DFT results

monoclinic FePt (C2/m), Va_Pt^{×}, 32-atom supercell, Fe-rich conditions by PBE → formation energy 1.76 eV
trigonal RbCs5Cl6 (P-3m1), H_i^{×}, 36-atom supercell, elemental reference states by PBE+D3 (remark: doubtful: it includes the strain energy of another functional's geometry) → formation energy 2.14 eV